DFT results

- α-alumina (No. 167), Hf at the Al position next to C at the O position, charge 0, spin 1/2, about C1 symmetry, nucleus: Al with 5 O at 1.83 to 2.09 Å and 1 C at 1.94 Å, 1.94 Å from the atom with the most spin: HSE06 ²⁷Al quadrupolar coupling constant -12.3 MHz, ηQ 0.38, spin density integrated over the atom's Voronoi cell 0.010 electrons, s-orbital spin population in the atom's PAW sphere -0.003 electrons, d-orbital spin population in the atom's PAW sphere 0.004 electrons